DFT results

Q: What does r²SCAN+rVV10 give for Y6Rh2AuTe3 (C2/m)?
A: The Im ε_inter at ħω = 0.5 eV is 37, the Im ε_inter at ħω = 0.75 eV is 23, the Im ε_inter at ħω = 1 eV is 15, the Im ε_inter at ħω = 1.25 eV is 15, the Im ε_inter at ħω = 1.5 eV is 12 and the Im ε_inter at ħω = 2 eV is 5.2.

Q: What does r²SCAN give for Mg2Pt2Ga (C2/c)?
A: The Im ε_inter at ħω = 0.5 eV is 71, the Im ε_inter at ħω = 0.75 eV is 54, the Im ε_inter at ħω = 1 eV is 46, the Im ε_inter at ħω = 1.25 eV is 32, the Im ε_inter at ħω = 1.5 eV is 20 and the Im ε_inter at ħω = 2 eV is 14.

Q: What does r²SCAN give for Zr2AgGe2 (zirconium silver germanide) (P4/mbm)?
A: The Im ε_inter at ħω = 3 eV is 16 and the Im ε_inter at ħω = 5 eV is 11.

Q: What does r²SCAN give for ZrTaNi2 intermetallic (Amm2)?
A: The Im ε_inter at ħω = 0.5 eV is 56, the Im ε_inter at ħω = 0.75 eV is 55, the Im ε_inter at ħω = 1 eV is 49, the Im ε_inter at ħω = 1.25 eV is 35, the Im ε_inter at ħω = 1.5 eV is 26 and the Im ε_inter at ħω = 2 eV is 21.

Task: estimate the r²SCAN result for Y4ZrIr5 intermetallic (P4/mmm).
Answer: Im ε_inter at ħω = 3 eV 9.4 and Im ε_inter at ħω = 5 eV 12

Q: What does r²SCAN give for Pd5Ag2Au2 intermetallic (P-1)?
A: The Im ε_inter at ħω = 3 eV is 11 and the Im ε_inter at ħω = 5 eV is 5.0.

Task: estimate the r²SCAN result for NbNi2Pt2 intermetallic (C2/c).
Answer: Im ε_inter at ħω = 3 eV 24 and Im ε_inter at ħω = 5 eV 9.2

Task: estimate the r²SCAN result for V5CrAl2 intermetallic (I4/mmm).
Answer: Im ε_inter at ħω = 0.5 eV 14, Im ε_inter at ħω = 0.75 eV 38, Im ε_inter at ħω = 1 eV 53, Im ε_inter at ħω = 1.25 eV 44, Im ε_inter at ħω = 1.5 eV 38 and Im ε_inter at ħω = 2 eV 38

Q: What does r²SCAN give for La2IrAgGe4 (Amm2)?
A: The Im ε_inter at ħω = 0.5 eV is 54, the Im ε_inter at ħω = 0.75 eV is 52, the Im ε_inter at ħω = 1 eV is 33, the Im ε_inter at ħω = 1.25 eV is 24, the Im ε_inter at ħω = 1.5 eV is 21 and the Im ε_inter at ħω = 2 eV is 16.

Task: estimate the r²SCAN result for Ba3Ca2Mg2Au4 intermetallic (P-3m1).
Answer: Im ε_inter at ħω = 0.5 eV 58, Im ε_inter at ħω = 0.75 eV 43, Im ε_inter at ħω = 1 eV 36, Im ε_inter at ħω = 1.25 eV 28, Im ε_inter at ħω = 1.5 eV 21 and Im ε_inter at ħω = 2 eV 10

Q: What does r²SCAN give for BaCu2Al intermetallic (P63/mmc)?
A: The Im ε_inter at ħω = 3 eV is 4.8 and the Im ε_inter at ħω = 5 eV is 3.9.

Q: What does r²SCAN give for Sr3Ag9Zn2 (Immm)?
A: The Im ε_inter at ħω = 0.5 eV is 108, the Im ε_inter at ħω = 0.75 eV is 57, the Im ε_inter at ħω = 1 eV is 39, the Im ε_inter at ħω = 1.25 eV is 27, the Im ε_inter at ħω = 1.5 eV is 18 and the Im ε_inter at ħω = 2 eV is 10.

Task: estimate the r²SCAN result for Ta2Co2Zn intermetallic (P4/mbm).
Answer: Im ε_inter at ħω = 0.5 eV 64, Im ε_inter at ħω = 0.75 eV 47, Im ε_inter at ħω = 1 eV 30, Im ε_inter at ħω = 1.25 eV 26, Im ε_inter at ħω = 1.5 eV 27 and Im ε_inter at ħω = 2 eV 24

Task: estimate the r²SCAN result for PdS2Sc6Se3 (C2/m).
Answer: Im ε_inter at ħω = 0.5 eV 66, Im ε_inter at ħω = 0.75 eV 31, Im ε_inter at ħω = 1 eV 30, Im ε_inter at ħω = 1.25 eV 18, Im ε_inter at ħω = 1.5 eV 11 and Im ε_inter at ħω = 2 eV 6.9

Q: What does r²SCAN give for MgZnAl4 (Cmc21)?
A: The Im ε_inter at ħω = 0.5 eV is 153, the Im ε_inter at ħω = 0.75 eV is 82, the Im ε_inter at ħω = 1 eV is 45, the Im ε_inter at ħω = 1.25 eV is 29, the Im ε_inter at ħω = 1.5 eV is 26 and the Im ε_inter at ħω = 2 eV is 28.

Task: estimate the r²SCAN result for PdAgAuSn2 intermetallic (P4/nmm).
Answer: Im ε_inter at ħω = 3 eV 9.0 and Im ε_inter at ħω = 5 eV 4.9